DFT results

formula	symmetry	system	theory	remark	E_surf [J/m^2]
Bi₂Sc₂Sr₂S(100) slab	I4/mmm, tetragonal	film 12.2 angstroms in thickness	LDA	doubtful: it includes the strain energy of another functional's geometry	0.85
Rh₂Cr(10-10) slab	P6₃/mmc, hexagonal	film 9.2 angstroms in thickness	MACE-MPA-0 (machine-learned potential)	-	2.30